HSE06 gives the (10$\bar{1}$0) hexagonal Pd$_{2}$AgZn$_{6}$ surface (P$\bar{6}$2m) (film thickness 12.8 Å) (remark: doubtful: it includes the strain energy of another functional's geometry) a surface energy of 1.16 J/m². PBEsol gives a (100)-oriented surface of orthorhombic ZrSe$_{2}$ (zirconium diselenide) (Pca2$_{1}$) (film thickness 10.0 Å) a surface energy of 0.86 J/m². r²SCAN gives the (100) surface of GaAl2BN4 (I-4) (6.3 Å film) (remark: doubtful: a missing or small moment may come from starting with too little spin, or none) a surface energy of 5.03 J/m². HSE06 predicts that the (10$\bar{1}$0) trigonal Y$_{3}$Sb$_{2}$S surface (P$\bar{3}$m1) (film thickness 3.6 Å) (remark: doubtful: it includes the strain energy of another functional's geometry) has a surface energy of 1.30 J/m². HISS predicts that the (110) tetragonal TaMn$_{4}$Al$_{3}$ surface (P4/mmm) (film thickness 8.5 Å) (remark: doubtful: it includes the strain energy of another functional's geometry) has a surface energy of 1.57 J/m². PBEsol predicts that the (11-20) surface of MgYbGa4 (P-6m2) (8.7 Å film) has a surface energy of 1.08 J/m². r2SCAN+SOC gives the (100) tetragonal MgIrZn$_{2}$ surface (I4/mmm) (film thickness 3.8 Å) (remark: doubtful: it includes the strain energy of another functional's geometry) a surface energy of 1.20 J/m². optB88-vdW gives the (101) tetragonal LaPd$_{4}$In$_{2}$ surface (I4/mmm) (film thickness 8.7 Å) (remark: doubtful: it includes the strain energy of another functional's geometry) a surface energy of 1.14 J/m². r2SCAN+SOC predicts that the (111) surface of Rb2WBr6 (Fm-3m) (6.0 Å film) (remark: doubtful: it includes the strain energy of another functional's geometry) has a surface energy of 0.09 J/m². r²SCAN gives the (010) surface of CuIn2Se3Cl (Cm) (4.1 Å film) a surface energy of 0.35 J/m². r²SCAN gives the (110) tetragonal Hf$_{4}$MnRh$_{3}$ surface (P4/mmm) (film thickness 4.5 Å) (remark: doubtful) a surface energy of 1.70 J/m². MACE-MPA-0 (machine-learned potential) predicts that the (11-20) surface of TiCoSn (P63/mmc) (8.8 Å film) has a surface energy of 1.49 J/m². HSE06 predicts that the (100) tetragonal RuSn$_{2}$ surface (I4/mcm) (film thickness 12.7 Å) (remark: doubtful: it includes the strain energy of another functional's geometry) has a surface energy of 1.26 J/m². rev-vdW-DF2 gives the (010) monoclinic Mg$_{2}$ZnTe$_{3}$ surface (Cc) (film thickness 6.7 Å) (remark: doubtful: it includes the strain energy of another functional's geometry) a surface energy of 0.42 J/m². HSE06 gives the (0001) hexagonal Fe$_{3}$Pt surface (P6$_{3}$/mmc) (film thickness 10.6 Å) (remark: doubtful: it includes the strain energy of another functional's geometry) a surface energy of 1.75 J/m². AM05 predicts that the (010) orthorhombic MgHgS$_{2}$ surface (Pna2$_{1}$) (film thickness 4.1 Å) (remark: doubtful: it includes the strain energy of another functional's geometry) has a surface energy of 0.34 J/m².